DFT results

Compound, Symmetry, System, Method, Result
AlB7N8, Cm, at 1 GPa, r2SCAN+D3(BJ), unit-cell parameter a 13.90 angstrom; b-axis lattice constant 2.554 angstrom; c 8.849 angstrom; density 2.404 g/cm3; average nearest-neighbor distance 1.455 angstrom; d_min(B–first shell) 1.384 angstrom
orthorhombic MgZnO₂, Pmma, -, PBE+D3(BJ), unit-cell parameter a 4.317 angstrom; b-axis lattice constant 3.489 angstrom; c 6.006 angstrom; density 4.467 g/cm3; average nearest-neighbor distance 2.001 angstrom; d_min(O–first shell) 1.992 angstrom